1. tantalum monocarbide (TaC) [Fm$\bar{3}$m]: DFT-r2SCAN (remark: not checked against measurements) bulk ballistic conductance per area at 300 K (along [011]) 1.07 ×10¹⁵ S/m²